{"compound": "NiCuAl2", "space_group": "No. 123", "method": "DFT (r2SCAN)", "N(E) within ~0.2 eV of EF [states/eV per atom]": 0.212, "average electron speed at the Fermi level [10⁵ m/s]": 9.601}
{"compound": "BaLuAl4Ge4", "space_group": "No. 10", "method": "PW91", "N(E) within ~0.2 eV of EF [states/eV per atom]": 0.229}
{"compound": "BaAg2Ga", "space_group": "No. 166", "system": "+1.5% biaxial strain in the (0001) plane", "method": "DFT (PBE)", "N(E) within ~0.2 eV of EF [states/eV per atom]": 0.586}
{"compound": "AgCu2Sn", "space_group": "No. 216", "method": "DFT (r2SCAN)", "N(E) within ~0.2 eV of EF [states/eV per atom]": 0.214, "average electron speed at the Fermi level [10⁵ m/s]": 12.62}
{"compound": "ZrTi2TaVN5", "space_group": "No. 44", "method": "DFT-LDA", "N(E) within ~0.2 eV of EF [states/eV per atom]": 0.578, "spin polarization around the Fermi energy [%]": 2.27, "maximum site-projected spin moment [Bohr magnetons]": 0.093}
{"compound": "Hf2Zr2C3N", "space_group": "No. 160", "system": "+1.5% uniaxial strain along [0001]", "method": "DFT (r2SCAN)", "N(E) within ~0.2 eV of EF [states/eV per atom]": 0.151}
{"compound": "Ba3Al2Pb2", "space_group": "Immm", "system": "on the lattice of Ba3Al2Sn2", "method": "DFT (PBEsol)", "N(E) within ~0.2 eV of EF [states/eV per atom]": 0.385}
{"compound": "B2 LaCd", "method": "r2SCAN+rVV10", "N(E) within ~0.2 eV of EF [states/eV per atom]": 1.305, "average electron speed at the Fermi level [10⁵ m/s]": 3.032, "polycrystalline shear modulus in the Voigt-Reuss-Hill approximation [GPa]": 19.96, "VRH Young's modulus [GPa]": 52.44, "c11 [GPa]": 58.44, "c12 [GPa]": 41.02}
{"compound": "Ti3Nb2N5", "space_group": "No. 166", "system": "+1.6% biaxial strain in the (10-10) plane, other dimensions held", "method": "DFT (PBEsol)", "N(E) within ~0.2 eV of EF [states/eV per atom]": 0.428, "E_strained − E_unstrained [meV per atom]": 11.18, "average in-plane stress (σxx + σyy)/2 (tensile > 0) [GPa]": 10.97}
{"compound": "BaFe2ZrO6", "space_group": "No. 123", "method": "BLYP", "N(E) within ~0.2 eV of EF [states/eV per atom]": 0.641, "spin polarization around the Fermi energy [%]": -67.97, "maximum site-projected spin moment [Bohr magnetons]": 2.322}
{"compound": "Sr2TiNbO6", "space_group": "No. 123", "system": "+0.8% biaxial strain in the (100) plane", "method": "WC", "N(E) within ~0.2 eV of EF [states/eV per atom]": 0.201}
{"compound": "L12 ScPt3", "space_group": "No. 221", "method": "DFT (PBE)", "N(E) within ~0.2 eV of EF [states/eV per atom]": 0.674, "average electron speed at the Fermi level [10⁵ m/s]": 3.952}
{"compound": "La3Si7", "space_group": "No. 65", "method": "PBE+D3(BJ)", "N(E) within ~0.2 eV of EF [states/eV per atom]": 0.507}
{"compound": "HfTiN", "space_group": "No. 65", "system": "-1.2% uniaxial strain along [010]", "method": "rev-vdW-DF2", "N(E) within ~0.2 eV of EF [states/eV per atom]": 0.443}
{"compound": "MnCo", "space_group": "P-6m2", "system": "-3% uniaxial strain along [0001]", "method": "DFT (r2SCAN)", "N(E) within ~0.2 eV of EF [states/eV per atom]": 1.222, "average electron speed at the Fermi level [10⁵ m/s]": 3.253, "E_strained − E_unstrained [meV per atom]": 14.83, "σ_uniaxial (tensile > 0) [GPa]": -15.88}
{"compound": "Al", "system": "at 16 GPa", "method": "DFT (PBEsol)", "N(E) within ~0.2 eV of EF [states/eV per atom]": 0.342, "average electron speed at the Fermi level [10⁵ m/s]": 14.76}
{"compound": "CoAl3", "space_group": "No. 123", "method": "DFT-LDA", "N(E) within ~0.2 eV of EF [states/eV per atom]": 0.458, "average electron speed at the Fermi level [10⁵ m/s]": 5.696}
{"compound": "Ag3Sb", "space_group": "Pmm2", "system": "+1% uniaxial strain along [001]", "method": "r2SCAN+rVV10", "N(E) within ~0.2 eV of EF [states/eV per atom]": 0.268, "average electron speed at the Fermi level [10⁵ m/s]": 9.608, "E_strained − E_unstrained [meV per atom]": 0.212, "σ_uniaxial (tensile > 0) [GPa]": 0.427}
{"compound": "NbCo", "space_group": "No. 187", "method": "DFT-LDA", "N(E) within ~0.2 eV of EF [states/eV per atom]": 1.436, "average electron speed at the Fermi level [10⁵ m/s]": 3.127, "spin polarization around the Fermi energy [%]": -2.26, "maximum site-projected spin moment [Bohr magnetons]": 0.389}
{"compound": "HfVNb2N4", "space_group": "No. 10", "system": "+1.6% biaxial strain in the (100) plane", "method": "WC", "N(E) within ~0.2 eV of EF [states/eV per atom]": 0.551}
{"compound": "ordered HgS0.5Se0.5", "space_group": "No. 38", "system": "on the lattice of Pb2SSe", "method": "DFT-LDA", "remark": "doubtful", "N(E) within ~0.2 eV of EF [states/eV per atom]": 0.309}
{"compound": "bcc Fe", "method": "DFT (PBE)", "N(E) within ~0.2 eV of EF [states/eV per atom]": 0.928, "average electron speed at the Fermi level [10⁵ m/s]": 4.220, "spin polarization around the Fermi energy [%]": 45.40, "maximum site-projected spin moment [Bohr magnetons]": 2.137, "experimental value": "ordered moment 2.18 μB (for Fe, net of 3d and 4s parts, neutron diffraction)"}
{"compound": "YGe3", "space_group": "No. 63", "system": "-3% biaxial strain in the (001) plane", "method": "DFT-LDA", "N(E) within ~0.2 eV of EF [states/eV per atom]": 0.294, "E_strained − E_unstrained [meV per atom]": 18.07, "average in-plane stress (σxx + σyy)/2 (tensile > 0) [GPa]": -5.162}
{"compound": "AuAgSb3", "space_group": "No. 5", "method": "DFT-LDA", "N(E) within ~0.2 eV of EF [states/eV per atom]": 0.435}